{"formula": "amorphous In-Zn oxide (In:Zn = 1:2)", "case": "Zn atom (bonded to 4 O; 1.94 Å from the defect) at an O vacancy holding one H (charge +1; as H on metal; the missing O was bonded to 2 In and 2 Zn; nearest metals Zn at 1.9 Å, In at 2.0 Å, Zn at 2.3 Å, In at 2.4 Å and Zn at 3.3 Å)", "xc": "DFT-r2SCAN", "remark": "such values missed their lab check; a learned potential made the glass", "quadrupole coupling C_Q of ⁶⁷Zn [MHz]": 31.2, "field-gradient asymmetry η": 0.27}